Computed values

rev-vdW-DF2 gives F–H bond scission in adsorbed HF on Ru(0001) with a F precoverage of 9.8 × 10^14 cm⁻² (slab area 1.02 × 10⁻¹⁴ cm² per cell) (remark: this method missed its lab check on clean surfaces' barriers; an adsorbed state may be short-lived; the barrier may be too high, as the path starts above the reactants' lowest state; the layer rearranges into a higher form than its reference, and a lower one may exist) a forward barrier Ea,fwd, referenced to the adsorbed reactant of 1.62 eV. rev-vdW-DF2 predicts that a single Ti-for-Al substitution in the uppermost atomic plane of Al(111) (remark: this method missed its lab check on pure metals) has a formation energy of substitutional Ti on the Al site (referenced to the elemental solids) of -0.63 eV and a solute segregation energy (zero at the corresponding site 4.7 Å deep, negative where this site is more stable) of 0.62 eV.